First-principles data

According to r²SCAN+rVV10, Cs2SrMgBr6 (P-3m1) has a crystallographic density D_x of 3.89 g/cm3, an energy relative to competing phases of 47 meV/atom and a cohesion energy of 3.48 eV/atom. According to r²SCAN+rVV10, NbOBr3 (Ama2) has a conduction-band density of states effective mass of 2.27 m_0, a smallest principal value of the conduction-band effective mass tensor of 0.85 m_0, a heaviest principal electron mass of 4.34 m_0, an energy of the next band above the CBM at the same k-point, relative to the CBM of 0.23 eV, a valence-band DOS effective mass of 2.29 m_0 and a smallest principal effective mass of holes of 0.30 m_0. At the r2SCAN meta-GGA level, CsBaIF2 (I4mm) shows a total (electronic + ionic) dielectric constant of 7. According to r²SCAN+rVV10, Na2O2 (Immm) has a calculated band-gap energy of 2.5 eV. According to BEEF-vdW, YbSnSb (Cmcm) has a crystallographic density D_x of 8.31 g/cm3 and a D(E_F) of 0.75 per eV per atom. At the r²SCAN, from the optical spectrum level, Li15Cu8Ge6 (R-3m) (wavelength: 633, thickness: 10) shows an ω_p,intra of 4.95 eV. At the r²SCAN+rVV10 level, Au4Sn5 (Imm2) shows a volume per atom of 24 Å^3/atom. According to r2SCAN meta-GGA, PdAs2O6 (P-31m) has a volume per atom of 11 Å^3/atom. At the Boltzmann equation in r²SCAN level, SrMoO4 (I41/amd) (temperature: 300) shows an average κ_L (r2SCAN, 300 K) of 3.49 W/(m K). Experiment gives SrMoO4 (scheelite, I41/a) a thermal conductivity of 0.04 W/(cm K) (single crystal, along a). According to r²SCAN+rVV10, LiBeN (P4/nmm) has an E_f of -1.0 eV/atom. At the r²SCAN+rVV10 level, Cs2TeI2Cl4 (C2/m) (remark: without LO-TO splitting) shows a highest phonon wavenumber at q = 0 (without LO–TO splitting) of 259 1/cm. At the r²SCAN+rVV10 level, AsTeI (Pmn2_1) shows a magnetic moment of 0.0 μ_B/atom.